We ran rev-vdW-DF2 on the reaction IrCp(CO)2* → Ir(cyclo[CCHCHCHCH])(CO)2* + H* on Ir(211) (remark: this method missed its lab check; it probably has a faster way to split) and found that its energy of the transition state relative to the gas-phase reactant is -4.17 eV. We ran rev-vdW-DF2 on the reaction Ru(dmbd)(CO)3* → Ru(CO)3* + dmbd* on Ru(0001) precovered with 7.5 O per nm² (1.59 nm² cell, dmbd: 2,3-dimethylbutadiene) (remark: this method missed its lab check on clean surfaces' barriers; a lower path may have been missed; only an estimate, as no saddle converged) and found that its energy of the transition state relative to the gas-phase reactant is -0.75 eV. When Si2H6(ad) → 2 SiH3(ad) on Mo(110) ((CH3)3CN precoverage: 2.9 nm⁻²) (in-plane cell area 1.75 nm²) is calculated with optB88-vdW//rev-vdW-DF2 (remark: the same calculation in rev-vdW-DF2 missed its lab check on clean surfaces' barriers; the path may rise further; any barrier to entering the layer is left out; only an estimate, as no saddle converged), the energy of the transition state relative to the gas-phase reactant is -0.17 eV. When the reaction AlH3(N(CH3)3)* → AlH2(N(CH3)3)* + H* on Al-terminated θ-CuAl2(001) precovered with 21.9 Cu per nm² (in-plane cell area 1.46 nm²) is calculated with optB88-vdW//rev-vdW-DF2 (remark: the same calculation in rev-vdW-DF2 missed its lab check on clean surfaces' barriers; the layer has a lower arrangement that the search missed; the barrier may be far too high, as the path may not begin at the reactant's lowest pose; the surface itself rearranges; counts from the reactant's rearranged layer; the top may be too high, as its layer is in a higher form than the reactant's; the layer is metastable), the energy of the transition state relative to the gas-phase reactant is -1.67 eV and the energy of the transition state less that on the clean surface, both relative to the gas is -0.63 eV. We ran optB88-vdW//rev-vdW-DF2 on the reaction BH3* → BH2* + H* on Rh(111) precovered with 23.8 B per nm² (1.01 nm² cell) (remark: the same calculation in rev-vdW-DF2 missed its lab check on clean surfaces' barriers; the layer has a lower arrangement that the search missed; the surface itself rearranges; counts from the reactant's rearranged layer; the top may be too high, as its layer is in a higher form than the reactant's) and found that its energy of the transition state relative to the gas-phase reactant is -1.59 eV and its energy of the transition state less that on the clean surface, both relative to the gas is 0.78 eV. When PF3_ads → PF2_ads + F_ads on silicon-terminated tetragonal MoSi2(112) is calculated with RPBE//rev-vdW-DF2, the energy of the transition state relative to the gas-phase reactant is 0.33 eV. We ran RPBE//rev-vdW-DF2 on the elementary step SiCl3CH3* → SiCl2CH3* + Cl* at the Co/Si-terminated (100) surface of CoSi (remark: DFT didn't follow the whole path) and found that its energy of the transition state relative to the gas-phase reactant is 0.78 eV. We ran r2SCAN+rVV10//rev-vdW-DF2 on HCN* dissociation to CH* and N* on C54-phase TiSi2(131) with mixed Si/Ti termination (indexed with a < b < c) (remark: the same calculation in rev-vdW-DF2 missed its lab check) and found that its energy of the transition state relative to the gas-phase reactant is -1.65 eV. When the elementary step RuO2* → RuO* + O* on the Ru/Si-terminated (110) surface of RuSi in the CsCl structure type is calculated with r2SCAN+rVV10//rev-vdW-DF2 (remark: the same calculation in rev-vdW-DF2 missed its lab check; the barrier may be too low, as DFT didn't follow the whole path; the barrier may be far too high, as the path may not begin at the reactant's lowest pose), the energy of the transition state relative to the gas-phase reactant is -4.11 eV.